Simulation summary

Within PBEsol, Sr₃Ga₂SnPb (#44) is found to have a volume per atom of 30.5 A^3/atom.
Within LDA, NaRuF6 (P312) is found to have a volume per atom of 13.0 A^3/atom.
Within PET-OMAD-S (machine-learned potential), SiSn (P-4m2) is found to have a volume per atom of 26.7 A^3/atom.
Mg₃Nb₂O₈ (#12) (uniaxial strain ∥ [001]: -3%) was studied in HSE06, where its volume per atom equals 11.6 A^3/atom.
Sr₃Ag₂Mg₂P₄ (#164) ((10-10) biaxial strain, ε = +1%) was studied in CAM-B3LYP, where its volume per atom equals 23.9 A^3/atom.
Within PET-MAD-S 1.6 (machine-learned potential), W₃Ge₄Si₂ (#21) is found to have a volume per atom of 14.4 A^3/atom.
PdInSb (P4/nmm) was studied in PBEsol, where its volume per atom equals 22.3 A^3/atom.
Within HSE06, CaY₂SnO₆ (#146) ((10-10) biaxial strain, ε = +3%) is found to have a volume per atom of 14.3 A^3/atom.